Formula & Symmetry & Case & Theory & Remark & Result \\
\hline
Ra2RuH6 & No. 225 & - & r2SCAN+rVV10 & - & total magnetic moment per atom 0.00 μ_B/atom \\
La4C9 & R3c & - & r2SCAN+rVV10 & - & volume per atom 15.5 A^3/atom \\
Ba3NTe(0 1 0) & No. 63 & - & r2SCAN meta-GGA & - & specific surface energy 0.17 J/m² \\
Nb5Rh6Sb6(0 1 0) & No. 8 & - & RPBE & - & ΔE_H (RPBE) -0.73 eV \\
Sc3Mg12Si & No. 11 & - & r2SCAN meta-GGA & - & volume per atom 22.4 A^3/atom \\
chalcopyrite AgAlS2 & I-42d & Be on Al's site & r2SCAN+rVV10, against HSE06's band edges & - & EA − EV 0.62 eV; distance of the deepest charge transition level from the closer band edge 0.62 eV \\
Hf6Pb3C4(0001) & No. 194 & - & DFT (PBEsol) & - & workfunction 4.73 eV \\
CdBeTe2 & No. 33 & - & derived from a search for surface states (r2SCAN+rVV10) & may differ on a face or cut of like energy & surface-to-bulk band gap ratio (semilocal DFT) 100 % \\